Simulation summary

Formula & Symmetry & Method & Formation energy [eV per atom] \\
\hline
BaSrH3Cl & C2/m, no. 12 & PBEsol & -1.12 \\